DFT results

- Nb5C4N (P-6m2): linear response in r2SCAN electron-phonon coupling λ 0.60
- tetragonal ZrNbCN (P4/mmm), spin-orbit: if heavy: linear response in r2SCAN electron-phonon coupling λ 1.01